DFT results

crystal  symmetry  system  functional  result
ordered Sn0.25Ge0.75(010) slab  Imm2  hydrogen-terminated film, 6.8 Å thick  HISS  theoretical minimum direct band gap 0.845 eV
Ir2PtCo3  P4/mmm  -  DFT (r2SCAN)  theoretical band gap E_g 0.0 eV